Calculated properties

TiMoGe [Pnma], double counting: fixed, bands: pbesol, kelvin: 600
functional: PBEsol+DMFT at 600 K with a fixed double counting
DMFT magnetic-ion character of the band-edge states (lesser of the two edge values, 0 if there is no gap or a broad band defines it): 0.00 %

HfCuKS₃ [Cmcm, #63], (001) slab
functional: r2SCAN
surface energy: 0.53 J m-2

scandium aluminate perovskite
functional: diffusion Monte Carlo on cohesion (with LDA's fixed nodes)
diffusion Monte Carlo cohesive energy: 6.70 eV atom⁻¹

CoNd₃P₂ [Pnma, #62]
functional: r2SCAN
remark: 4f moments left out
highest magnetic moment on any atom: 0.76 Bohr magnetons
magnetisation μ0M: 0.00 T
abs((N_↑ − N_↓)/(N_↑ + N_↓)) at EF: 0.00 %
energetic preference for ferromagnetism over the lowest-lying alternative ordering: -31 meV per magnetic atom

Os₂Ge₃ [P4̄c2, #116]
functional: QSGW with the vertex
quasiparticle band gap from QSGW including vertex corrections: 0.81 eV
minimum vertical gap Eg,dir at the vertex-corrected QSGW level: 0.81 eV

CsLiBr2 [P4/nmm]
functional: r²SCAN+rVV10
compression modulus: 18 GPa

Fe₅Ge [P4/mmm, #123], (001) slab
functional: r2SCAN
surface energy: 1.46 J m-2

FeMn₃Si₄ [R3, #146], (112̄0) slab
functional: r2SCAN
surface energy: 1.78 J m-2